{"compound": "H-passivated Si₀.₅Ge₀.₅(100)-(2×1) surface, one H on each dimer atom, against amorphous SiO₂ with an OH density of 4.1 per nm²", "system": "initial uptake of SiCl4 with no inhibitor, precursor partial pressure 10 Pa", "method": "transition-state theory on r²SCAN+rVV10 (no better than guessing on published processes)", "remark": "this method missed its lab check on sticking probabilities; first steps on ideal surfaces, not a film's selectivity; one patch of a glass that a learned potential made; the limits are for a further step that takes 1 s or no time; the reference surface relaxed to a lower form; the slab has a lower form; this approach missed its lab check on selectivity", "lower limit of the log10 uptake rate ratio (H-terminated SiGe to SiO₂) at 400 °C": -6.8, "lower limit of the log10 uptake rate ratio (H-terminated SiGe to SiO₂) at 500 °C": -5.8, "lower limit of the log10 uptake rate ratio (H-terminated SiGe to SiO₂) at 600 °C": -5.0, "high end of the range of log10 uptake rate ratios for H-capped SiGe over SiO₂ at 400 °C": -4.7, "high end of the range of log10 uptake rate ratios for H-capped SiGe over SiO₂ at 500 °C": -4.0, "high end of the range of log10 uptake rate ratios for H-capped SiGe over SiO₂ at 600 °C": -3.4}